At the r2SCAN+rVV10 level, Ca/Nb co-doped tetragonal ZrO2 (P42/nmc) with 6.25% Ca and 12.5% Nb on the cation sites (σ = 0, single SQS configuration, Zr26Nb4Ca2O64) (remark: this method missed its lab check; the cell is held, and may deform if free; linear only in small fields; functionals disagree widely) shows a mean static permittivity (at fixed strain) of 64.7, a lowest principal static permittivity (at fixed strain) of 19.5, a middle principal static permittivity (at fixed strain) of 76.5 and a highest principal static permittivity (at fixed strain) of 98.1.
According to LAK on r2SCAN geometries, a Ga atom (with a share of the trapped electrons; neighbours O at 1.88, 1.91 and 2.00 Å; nearest metal Zn at 2.38 Å; 1.34 Å from the defect) at an O vacancy with one H 4.0 Å away (charge -1; as H on metal; the missing O was bonded to 2 Ga and 2 Zn; the metals nearest to the vacant site are Ga at 1.3 Å, Zn at 1.8 Å, Zn at 2.1 Å, Zn at 3.2 Å and Zn at 3.4 Å) in amorphous gallium zinc oxide with an atomic Ga:Zn ratio of 1:1 (remark: such values missed their lab check; a learned potential made the glass; metals trap two of the electrons) has a quadrupole coupling C_Q of ⁷¹Ga of -27.4 MHz and a field-gradient asymmetry η of 0.53.